Calculated properties

amorphous InGaZnO₄ quenched at 270 K/ps, O atom (bonded to 2 In and 2 Zn; 3.65 Å from the defect) at an O vacancy holding one H (charge +1; as H on metal; the missing O was bonded to 1 In and 3 Zn; nearest metals Zn at 1.9 Å, Zn at 1.9 Å, Zn at 2.3 Å, In at 2.4 Å and Ga at 3.6 Å)
functional: HSE06 on r²SCAN geometries
remark: such values missed their lab check; a learned potential made the glass
quadrupole coupling C_Q of ¹⁷O: 1.82 MHz

alpha-cristobalite SiO₂ (101) surface carrying 4.9 × 10¹⁴ single silanols/cm², band of the antisymmetric Si-O stretch of O bonded to two Si (one mode per cell) at the reacting site before the step O-SiH2I* + H2O → O-SiH2(OH)* + HI (earlier: SiH2I2 binds at O-H and loses I as HI), 1.6 nm² surface cell
functional: r²SCAN+rVV10
mean length of the stretching bonds: 1.611 Å
Cartesian force constant between the bond's two atoms (along the bond): 28.0 eV/Å²

amorphous mixed oxide of indium, gallium and zinc in the atomic proportions 3:1:2, O atom (bonded to 3 In; 3.44 Å from the defect) at an O vacancy holding two H (charge +2; as one H on metal and a hydroxyl; the missing O was bonded to 2 In and 1 Ga; nearest metals In at 2.1 Å, In at 2.4 Å, Ga at 2.4 Å, Ga at 3.2 Å and Zn at 3.5 Å)
functional: DFT-r2SCAN
remark: not checked against measurements; a learned potential made the glass; without the cell's charged background, about 0.2 eV higher per unit of positive charge; with the core hole its sign may differ
initial-state O 1s binding-energy shift (relative to its element's mean in the defect-free film): -0.38 eV
initial-state O 1s binding-energy shift (relative to the same atom without the defect): 0.03 eV

bond-breaking step that turns adsorbed Ti(NH)I₄ into adsorbed Ti(NH)I₃ plus iodine adatom on N/Ti-terminated TiN(100)
functional: harmonic transition-state theory on RPBE//rev-vdW-DF2
remark: the barrier may be too low, as DFT didn't follow the whole path
log10 of the forward rate constant in s⁻¹ (200 °C): 10.5
log10 of the forward rate constant in s⁻¹ (300 °C): 10.9
log10 of the forward rate constant in s⁻¹ (400 °C): 11.1
log10 of the backward rate constant in s⁻¹ (300 °C, per site at unit coverages): 1.3

hydroxylated monoclinic HfO2(-111), with 2.3 terminal OH and 2.3 bridging OH per nm², reaction O-Hf(C5H5)(NMe2)2* + O3 → O-Hf(NMe2)2(C5H5O3)* (oxidant's insertion; following O-H* + HfCp(NMe2)3 → O-Hf(C5H5)(NMe2)2* + HNMe2; the grafted Hf is bonded to two O of the surface), 1.31 nm² cell
functional: HSE06-D3(BJ)//r²SCAN+rVV10
remark: not checked against measurements; a barrierless path may exist; one determinant describes ozone poorly
activation barrier (from the adsorbed state): 0.45 eV
transition-state energy (relative to the separated reactants): 0.34 eV
reverse barrier: 1.53 eV

Ca-V co-doped wurtzite AlN with 4.17% Ca and 2.08% V on the cation sites, zero stress, single Al₄₅Ca₂VN₄₈ SQS, lowest-energy unconstrained switching path found, 48 f.u. reversed
functional: DFT-PBEsol
remark: not checked against measurements
switching barrier: 83.6 meV per formula unit

the aqueous equilibrium [ZnCl2(H2O)2] + Cl⁻ ⇌ [ZnCl3(H2O)]⁻ + H2O
functional: ωB97M-V/C-PCM//B3LYP-D4 with no outer waters
remark: the same calculation in ωB97M-V/SMD missed its lab check
log10 of the binding constant at 25 °C: 6.9

Pt in Fm3̄m, #225, freestanding 0.42 nm thick membrane with (110) surface orientation, made, 3-layer slab
functional: DFT-PBEsol
remark: this method missed its lab check on elements' work functions
work function: 5.30 eV